formula & symmetry & system & theory & remark & defect formation enthalpy ΔH$_f$ [eV] \\
\hline
Zr4CoPd & P4/mcc & neutral Zr-on-Pd antisite, 24-atom cell, from the pure elements & HSE06 & doubtful: it includes the strain energy of another functional's geometry & 2.71 \\
As$_8$Te$_3$ & No. 12 & neutral As-site vacancy (V$_{As}$) (site 4 of 4), Te-rich limit, 33-atom supercell & MACE-MPA-0 (machine-learned potential) & doubtful: it includes the strain energy of another functional's geometry & 1.03 \\
Ni4Cu3Al & Pmm2 & neutral Ni-on-Al antisite, 32-atom cell, from the pure elements & MACE-MPA-0 (machine-learned potential) & - & 0.83 \\
YScInN3 & Imm2 & neutral Sc-on-Y antisite, 30-atom cell, from the pure elements & r2SCAN & doubtful: it includes the strain energy of another functional's geometry & -0.43 \\